Within r²SCAN, a Ga atom (with a share of the trapped electrons; neighbours O at 1.84, 1.90 and 1.96 Å; nearest metal Ga at 2.46 Å; 4.71 Å from the defect) at an O vacancy holding one H (charge -1; as H on metal; the missing O was bonded to 3 Ga; nearest metals Ga at 1.7 Å, Ga at 1.8 Å, Ga at 2.5 Å, Ga at 3.0 Å and Ga at 3.7 Å) in glassy Ga$_2$O$_3$ (remark: such values missed their lab check; a learned potential made the glass; metals trap two of the electrons, and in HSE06 such forms are almost never as stable as charge +1) is found to have a ⁷¹Ga C_Q of 28.2 MHz and an electric-field-gradient (EFG) asymmetry η of 0.61. A Ga atom (neighbours O at 1.80, 1.84 and 1.93 Å; H at 1.60 Å; nearest metal Zn at 2.95 Å; 1.6 Å from the defect) at interstitial H (charge -1; as H on metal; nearest metals Ga at 1.6 Å, Zn at 1.9 Å, Zn at 2.6 Å, Ga at 2.7 Å and Ga at 3.1 Å) in amorphous mixed oxide of indium, gallium and zinc in the atomic proportions 1:3:6 was studied in HSE06 on r²SCAN geometries (remark: such values missed their lab check; a learned potential made the glass; usually not the lowest form at this charge), where its ⁷¹Ga C_Q equals -22.7 MHz and its electric-field-gradient (EFG) asymmetry η equals 0.63. A Ga atom (bonded to 5 O; 3.96 Å from the defect) at an O vacancy holding one H (charge -1; as H on metal; the missing O was bonded to 1 In, 1 Ga and 2 Zn; nearest metals Ga at 1.7 Å, Zn at 1.9 Å, In at 2.4 Å, Zn at 2.5 Å and Ga at 3.5 Å) in amorphous InGaZnO$_4$ cooled from the melt at 3 K/ps was studied in r²SCAN (remark: such values missed their lab check; a learned potential made the glass; it may ionize in a larger cell; metals trap two of the electrons, and in HSE06 such forms are almost never as stable as charge +1), where its ⁷¹Ga C_Q equals 15.6 MHz and its electric-field-gradient (EFG) asymmetry η equals 0.40. A Ga atom (bonded to 4 O at 1.80 to 1.96 Å) in amorphous In-Ga oxide (In:Ga = 1:1) (defect-free, quenched sample 3) was studied in HSE06 on r²SCAN geometries (remark: such values missed their lab check; a learned potential made the glass), where its ⁷¹Ga C_Q equals 24.4 MHz. Within LAK on r²SCAN geometries, a Ga atom (bonded to 4 O; 3.33 Å from the defect) at an O vacancy (charge 0; the missing O was bonded to 3 Ga; nearest metals Ga at 1.4 Å, Ga at 1.6 Å, Ga at 2.3 Å, Zn at 3.2 Å and Ga at 3.3 Å) in amorphous ternary oxide containing gallium and zinc in a mole ratio of 2 to 1 (remark: such values missed their lab check; a learned potential made the glass) is found to have a ⁷¹Ga C_Q of -14.9 MHz. Within LAK on r²SCAN geometries, a Ga atom (bonded to 4 O; 3.28 Å from the defect) at an O vacancy holding one H (charge +1; as H on metal; the missing O was bonded to 3 In and 1 Zn; nearest metals Zn at 1.8 Å, In at 2.2 Å, In at 2.4 Å, In at 2.6 Å and In at 3.2 Å) in amorphous mixed oxide of indium, gallium and zinc in the atomic proportions 2:1:2 (remark: such values missed their lab check; a learned potential made the glass; the sign means little, as η is near 1) is found to have a ⁷¹Ga C_Q of 16.6 MHz. Within LAK on r²SCAN geometries, a Ga atom (bonded to 4 O; 3.42 Å from the defect) at an O vacancy (charge +2; the missing O was bonded to 3 Ga; nearest metals Ga at 1.7 Å, Ga at 1.9 Å, Zn at 3.1 Å, Zn at 3.3 Å and Ga at 3.4 Å) in amorphous mixed oxide of indium, gallium and zinc in the atomic proportions 1:3:2 (remark: such values missed their lab check; a learned potential made the glass; includes a lasting rearrangement of the glass) is found to have a ⁷¹Ga C_Q of -10.6 MHz. A Ga atom (bonded to 4 O; 2.81 Å from the defect) at interstitial H (charge -1; as H on metal; nearest metals In at 1.9 Å, In at 2.0 Å, Ga at 2.8 Å, In at 3.0 Å and In at 3.1 Å) in amorphous mixed oxide of indium, gallium and zinc in the atomic proportions 4:1:1 was studied in LAK on r²SCAN geometries (remark: such values missed their lab check; a learned potential made the glass; usually not the lowest form at this charge), where its ⁷¹Ga C_Q equals 22.7 MHz. Within LAK on r²SCAN geometries, a Ga atom (bonded to 6 O at 1.86 to 2.16 Å) in amorphous mixed oxide of indium, gallium and zinc in the atomic proportions 3:1:1 (sample 1, generated by quenching, no defect introduced) (remark: such values missed their lab check; a learned potential made the glass) is found to have a ⁷¹Ga C_Q of -26.0 MHz. Within HSE06 on r²SCAN geometries, a Ga atom (bonded to 4 O; 3.51 Å from the defect) at interstitial H (charge +1; as a hydroxyl; nearest metals Zn at 2.5 Å, In at 2.7 Å, In at 2.8 Å, In at 3.2 Å and In at 3.2 Å) in amorphous mixed oxide of indium, gallium and zinc in the atomic proportions 2:1:1 (remark: such values missed their lab check; a learned potential made the glass) is found to have a ⁷¹Ga C_Q of 12.2 MHz. A Ga atom (bonded to 4 O at 1.83 to 1.88 Å) in amorphous mixed oxide of indium, gallium and zinc in the atomic proportions 10:1:1 (sample 4, generated by quenching, no defect introduced) was studied in r²SCAN (remark: such values missed their lab check; a learned potential made the glass), where its ⁷¹Ga C_Q equals -9.6 MHz and its electric-field-gradient (EFG) asymmetry η equals 0.54. Within r²SCAN, a Ga atom (bonded to 4 O; 3.03 Å from the defect) at an O vacancy holding one H (charge -1; as H on metal; the missing O was bonded to 1 In and 2 Ga; nearest metals Ga at 1.7 Å, In at 1.8 Å, Ga at 2.3 Å, Ga at 3.2 Å and Ga at 3.3 Å) in amorphous mixed oxide of indium, gallium and zinc in the atomic proportions 1:4:1 (remark: such values missed their lab check; a learned potential made the glass; metals trap two of the electrons, and in HSE06 such forms are almost never as stable as charge +1) is found to have a ⁷¹Ga C_Q of 17.9 MHz and an electric-field-gradient (EFG) asymmetry η of 0.76. A Ga atom (bonded to 5 O at 1.87 to 1.96 Å) in amorphous ternary oxide containing indium and gallium in a mole ratio of 1 to 2 (sample 2, generated by quenching, no defect introduced) was studied in r²SCAN (remark: such values missed their lab check; a learned potential made the glass), where its ⁷¹Ga C_Q equals -11.0 MHz and its electric-field-gradient (EFG) asymmetry η equals 0.51. Within LAK on r²SCAN geometries, a Ga atom (bonded to 4 O; 3.01 Å from the defect) at interstitial H (charge -1; as a hydroxyl; nearest metals Zn at 2.5 Å, In at 2.6 Å, In at 2.6 Å, Zn at 2.9 Å and Ga at 3.0 Å) in amorphous mixed oxide of indium, gallium and zinc in the atomic proportions 2:2:1 (remark: such values missed their lab check; a learned potential made the glass; metals trap two of the electrons, and in HSE06 such forms are almost never as stable as charge +1; includes a lasting rearrangement of the glass) is found to have a ⁷¹Ga C_Q of 13.2 MHz. Within r²SCAN, a Ga atom (bonded to 5 O at 1.85 to 2.10 Å) in amorphous mixed oxide of indium, gallium and zinc in the atomic proportions 1:2:1 (sample 2, generated by quenching, no defect introduced) (remark: such values missed their lab check; a learned potential made the glass) is found to have a ⁷¹Ga C_Q of -21.4 MHz and an electric-field-gradient (EFG) asymmetry η of 0.80. Within r²SCAN, a Ga atom (neighbours O at 1.82, 1.82 and 1.84 Å; H at 1.61 Å; nearest metal Ga at 2.85 Å; 1.61 Å from the defect) at an O vacancy holding one H (charge +1; as H on metal; the missing O was bonded to 1 In and 2 Ga; nearest metals Ga at 1.8 Å, Ga at 2.2 Å, In at 2.3 Å, In at 3.2 Å and Ga at 3.2 Å) in amorphous ternary oxide containing indium and gallium in a mole ratio of 3 to 1 (remark: such values missed their lab check; a learned potential made the glass) is found to have a ⁷¹Ga C_Q of 12.0 MHz and an electric-field-gradient (EFG) asymmetry η of 0.49. A Ga atom (bonded to 5 O; 3.46 Å from the defect) at an O vacancy holding two H (charge 0; as two H on metals; the missing O was bonded to 2 Ga and 2 Zn; nearest metals Zn at 1.8 Å, Ga at 2.0 Å, Ga at 2.1 Å, Zn at 2.3 Å and Ga at 3.3 Å) in amorphous Ga-Zn oxide (Ga:Zn = 5:1) was studied in HSE06 on r²SCAN geometries (remark: such values missed their lab check; a learned potential made the glass), where its ⁷¹Ga C_Q equals -31.7 MHz. Within LAK on r²SCAN geometries, a Ga atom (bonded to 4 O; 3.52 Å from the defect) at an O vacancy holding two H (charge +2; as one H on metal and a hydroxyl; the missing O was bonded to 1 In and 2 Zn; nearest metals Zn at 1.9 Å, In at 2.2 Å, Zn at 2.4 Å, In at 3.1 Å and Zn at 3.6 Å) in amorphous In-Ga-Zn oxide (In:Ga:Zn = 2:1:3) (remark: such values missed their lab check; a learned potential made the glass) is found to have a ⁷¹Ga C_Q of 12.7 MHz. A Ga atom (bonded to 4 O at 1.84 to 1.88 Å) in amorphous mixed oxide of indium, gallium and zinc in the atomic proportions 5:1:3 (sample 4, generated by quenching, no defect introduced) was studied in LAK on r²SCAN geometries (remark: such values missed their lab check; a learned potential made the glass), where its ⁷¹Ga C_Q equals 18.5 MHz. Within LAK on r²SCAN geometries, a Ga atom (bonded to 5 O; 3.57 Å from the defect) at an O vacancy (charge +2; the missing O was bonded to 2 In and 1 Ga; nearest metals In at 2.3 Å, In at 2.3 Å, Ga at 2.4 Å, Zn at 2.6 Å and Zn at 3.4 Å) in amorphous mixed oxide of indium, gallium and zinc in the atomic proportions 4:2:3 (remark: such values missed their lab check; a learned potential made the glass) is found to have a ⁷¹Ga C_Q of 10.0 MHz.